{"formula": "vacancy-ordered double perovskite cesium hexabromostannate", "xc": "PBEsol", "volume [Å³ per atom]": 35}